DFT results

When the band of the bend of GeH bonded to three Si (4 modes per cell) at the reacting site before the step H* + H* → H2(g) (at neighbouring atoms of two dimers in one row (Ge-H and Ge-H)) on otherwise clean Si(001)-2×1 (2.4 nm² cell) is calculated with r2SCAN+rVV10, the harmonic wavenumber (intensity-weighted mean) is 567 cm-1 and the harmonic wavenumber with D in place of H is 404 cm-1.
When P substituting for Co at the coincidence interface of Si-terminated CoSi2(111) with Ta-terminated WC-type TaN(0001) (one solute per 0.86 nm² of interface, lattice-matched at 7:12 surface cells with a 10.9° twist, mismatch strain of -2.2% and -2.2% taken up by TaN) is calculated with PBEsol (remark: the same calculation in r2SCAN missed its lab check; an idealized interface, with no sites tried inside the TaN; the conductor would break within itself first), the Rice-Wang change in the work of separation per solute atom (negative if embrittling) (solute on the TaN fracture surface) is -1.82 eV.
We ran PBE0-D3(BJ)//ωB97X-D3(BJ) on dissociative electron capture by gaseous NiClBr to give NiBr + Cl⁻ (remark: not checked against measurements) and found that its thermochemical threshold energy at 0 K is 0.29 eV.
When an In atom (bonded to 5 O; to 6 O without the defect; 3.56 Å from the defect) at an O vacancy holding two H (charge 0; as two H on metals; the missing O was bonded to 4 Ga; nearest metals Ga at 1.6 Å, Ga at 2.1 Å, Ga at 2.3 Å, Ga at 2.3 Å and Ga at 3.2 Å) in amorphous In-Ga-O with In:Ga = 1:2 is calculated with HSE06 on r2SCAN geometries (remark: such values missed their lab check, which had only other elements; a learned potential made the glass), the quadrupole coupling C_Q of ¹¹⁵In is 214 MHz.
We ran ωB97M-V/C-PCM//B3LYP-D4 on Si–C bond cleavage in the SiC or SiCO cluster model Si(OH)3-CH2SiH3 by OH⁻ in aqueous solution (no further explicit waters, etchant at 1 mol/L, associative path) (remark: this method missed its lab check; with so few waters the separated reactants lie too high, so the etchant seems too reactive) and found that its Gibbs energy barrier at 25 °C (largest rise from the reactants or any minimum reached first) is 69.7 kJ/mol and its log10 of the Eyring rate per bond in s⁻¹ (25 °C, 1 mol/L of etchant) is 0.6.
We ran harmonic transition-state theory on r2SCAN+rVV10//rev-vdW-DF2 on the reaction Ru(CH2CHCHCH2)(PhEt)* → Ru(CH2CHCHCH)(PhEt)* + H* on Ru(10-11) (PhEt: ethylbenzene) (remark: the same calculation in rev-vdW-DF2 missed its lab check on barriers; the barrier may be far too high, as the path may not begin at the reactant's lowest pose) and found that its log10 of the forward rate constant in s⁻¹ (200 °C) is 5.4, its log10 of the forward rate constant in s⁻¹ (300 °C) is 6.9, its log10 of the forward rate constant in s⁻¹ (400 °C) is 8.0, its log10 of the backward rate constant in s⁻¹ (300 °C, per site at unit coverages) is 5.1 and its log10 of the reaction probability per collision from the gas (300 °C) is 0.0.
When interstitial O in a stack of monoclinic HfO2(010) between Mo(110) electrodes with 5.6 more O per nm² (N = 9.4×10¹³ cm⁻², 1.5 Å from the electrode's outermost plane at interface 2) is calculated with HSE06 (remark: one site in one model), the number of Bader electrons that the electrode gains from the defect is -0.95 and the Bader charge of the O atom is -1.23 e.
When Cl_O in amorphous In-Ga-Zn-O (In:Ga:Zn = 10:1:1) (E_F at CBM, vs. ½Cl2 and ½O2, original O-site coordination: 1 Ga (1.84 Å) + 2 In (2.04, 2.14 Å)) is calculated with DD-PBE0 (remark: a learned potential made the glass; not checked against measurements; one site in one model; includes a lasting rearrangement of the glass), the formation energy (charge +1) is 1.68 eV.
We ran PBEsol + Boltzmann transport with a constant mean free path on scandium platinum silicide (Sc5Pt9Si7) in P-6, no. 174 (relaxed using the r2SCAN functional) (remark: the same calculation in r2SCAN missed its lab check; so anisotropic that a polycrystal's value can lie far from the mean) and found that its apparent carrier density from the size of the mean Hall coefficient at 295 K is 0.423 ×10²² cm⁻³ and its Hall mobility at 295 K per nm of mean free path is 2.07 cm²/(V s).
When the gas-phase reaction MoF2(OH)3 → MoF2(OH)2 + OH is calculated with PBE0-D3(BJ) (remark: not checked against measurements), the bond dissociation enthalpy at 298 K is 331.2 kJ/mol and the reaction entropy at 298 K and 1 bar is 170 J/(mol K).
We ran r2SCAN-D4/SMD//B3LYP-D4 with 12 explicit outer waters on the aqueous equilibrium [Au(H2O)2]⁺ + NH3 ⇌ [Au(NH3)(H2O)]⁺ + H2O (remark: the same calculation in ωB97M-V/SMD missed its lab check; the method's mean absolute error on like measurements is 1.9 log units) and found that its log10 of the binding constant at 25 °C is 8.9.
When Sc_C in C (carbon) in Fd-3m, no. 227 (charge state +1) is calculated with PBEsol (partly with r2SCAN force constants) + T-matrix (remark: not checked against measurements; rough, as its electronic state depends on the k-points; rough, as it relaxed to another structure than r2SCAN's; that move may be an artifact of one k-point; rough, as its distortion may be an artifact of one k-point), the resonant phonon-scattering frequency is 5.4 THz.
When the reaction [C2H5O]* + Mo(NtBu)2(NMe2)2 → NMe2* + [C2H5O]Mo(NtBu)2(NMe2) (Mo(NtBu)2(NMe2)2 = bis(tert-butylimido)bis(dimethylamido)molybdenum) at a full inhibitor layer of ethanol (bound by EtOH → C2H5O* + ½ H2; 6.7 per nm²) on clean TiN(100) surface (1.78 nm² surface unit cell, gas-phase pressure of 10 Pa) is calculated with transition-state theory on rev-vdW-DF2//r2SCAN+rVV10 (remark: not checked against measurements; from a constrained structure, not a true saddle; with estimated vibrations), the log10 of the rate constant of the reaction from the adsorbed state in s⁻¹ (250 °C) is -40.5.
We ran PBE0-D3(BJ) on gaseous Ir(guan)3 (guan: N,N'-diisopropyl-2-dimethylamidoguanidinato) and found that its shortest Ir-N distance (centre to ligand) is 2.072 Å, its longest Ir-N distance (centre to ligand) is 2.106 Å, its intrinsic atomic orbital charge on the central Ir is 0.97 e and its Bader charge on the central Ir is 1.26 e.
We ran DD-r2SCAN on Co_Si in zinc blende SiGe (ordered alloy, lowest-energy configuration for each charge state) (remark: not checked against measurements) and found that its relaxation volume (charge -2, Fermi level at the valence band top) is 0.8 Å³, its relaxation volume (charge -2, Fermi level at the conduction band bottom) is 6.1 Å³, its slope of the formation energy with tensile biaxial strain in the (001) plane (charge -2, Fermi level at the valence band top) is -5 meV/% and its slope of the formation energy with tensile strain under uniaxial stress along [110] (charge -2, Fermi level at the valence band top) is -3 meV/%.
We ran HSE06 on O interstitial in a TiN(001)/amorphous ZrO2/TiN(001) stack (N = 8.6×10¹³ cm⁻², 1.9 Å from the electrode's outermost plane at interface 1) (remark: one site in one model; includes another atom's leaving its site) and found that its number of Bader electrons that the electrode gains from the defect is -0.01 and its Bader charge of the O atom is -1.33 e.